Simulation summary

hybrid DFT (HSE06) gives KTaB2O6 (space group Cc) a formation energy of -2.67 eV/atom. r2SCAN+D4 predicts that SbONCl8 (space group C2) has a density of 2.48 g/cm³ and an energy above competing phases of 96 meV/atom.